Simulation summary

## triclinic InGaAl₁₀N₆P₆ (P1)
GGA-PBEsol results
volume per atom: 15.2 Å^3/atom